Computed values

Co8Pt [I4/mmm], neutral Co vacancy (next to 10 Co and 2 Pt), 27-atom cell, Co-rich; DFT-PBEsol; E_form: 1.81 eV
MoW4Nb [P3m1, no. 156], neutral W vacancy defect (v_W) (next to 3 Mo, 2 Nb and 3 W), pure-element reservoirs, 36-atom supercell; DFT-PBEsol (remark: doubtful); E_form: 3.45 eV
Sr8AuP5 [I-4], neutral Sr vacancy (site 2 of 2), 28-atom cell, from the pure elements; DFT-PBEsol; E_form: 3.27 eV
Cr3V13 [Amm2, no. 38], neutral H interstitial (H_i), 32-atom host supercell, Cr-rich regime; r2SCAN+rVV10; E_form: -0.49 eV